| Crystal | Space group | Case | Theory | Result |
|---|---|---|---|---|
| Cd2 Se3 Te1 Zn2 | C2 | As substitutional on Te, 1 out of 4 | hybrid DFT (HSE06) | calculated largest spacing between adjacent energy levels near the Fermi level 1.541 eV; calculated E_gap (HOMO-LUMO) 0.000 eV |
| TiMo4 | R-3m | (0001) surface, 4.5 Å film | DFT (r2SCAN) | ⟨d_NN⟩ 2.429 Å; vertical distance between the film's topmost and bottommost nuclei 3.100 Å; minimum atomic pair distance r_min 2.364 Å |